Computed values

Formula	Space group	System	Method	Remark	Result
wurtzite GaN	P63mc	nearest-neighbor Sn_Ga–Fe_Ga pair, charge-state-specific ground-state geometry	r2SCAN	not checked against measurements	ΔV_rel (q = +1, EF = EV) 8.0 Å3; Ω_rel for q = +1 with EF at the conduction-band minimum 13.7 Å3; ∂E^f/∂ε_biax, (001) plane, tensile ε > 0, q = +1, EF = VBM -188 meV/%; dE_f/dε for uniaxial stress ∥ [100] (ε > 0 in tension, q = +1, EF = E_VBM, min. over orientations) -64 meV/%; maximum strain derivative of the defect formation energy over orientations, uniaxial tension along [100], charge state +1, Fermi level at the VBM -63 meV/%
wurtzite AlN	P63mc	Be on Al's site next to S on N's site, in its lowest form at each charge	HSE06	not checked against measurements	relaxation volume in charge state 0 6.7 Å3; slope of the defect formation energy versus biaxial strain in the (001) plane (tensile positive) for charge state 0 -137 meV/%; lowest slope of formation energy vs. tensile strain among defect orientations, uniaxial stress along [100], charge 0 -57 meV/%; highest slope of formation energy vs. tensile strain among defect orientations, uniaxial stress along [100], charge 0 -31 meV/%